Simulation summary

| Formula | Symmetry | System | Theory | Remark | Result |
|---|---|---|---|---|---|
| Al2SnSe | I-42d, No. 122 | +2% biaxial strain in the (110) plane | HSE06 hybrid DFT | - | computed direct band gap 1.438 eV |
| Ni2CuAl4 | I4/mmm | on the lattice of Ni2CuZn4 | r2SCAN meta-GGA | - | near-Fermi-level density of states (DOS, window half-width ≈ 0.2 eV) 0.328 states/eV per atom; largest local spin magnetic moment μ_spin 0.000 Bohr magnetons |
| Mg4PbSiO8 | P3m1, No. 156 | - | r2SCAN meta-GGA | doubtful | hole effective mass (harmonic mean over directions) 4.763 m0 |
| SrSnSe2 | Cm, No. 8 | - | r2SCAN meta-GGA | - | CBM effective mass 0.23 m0 |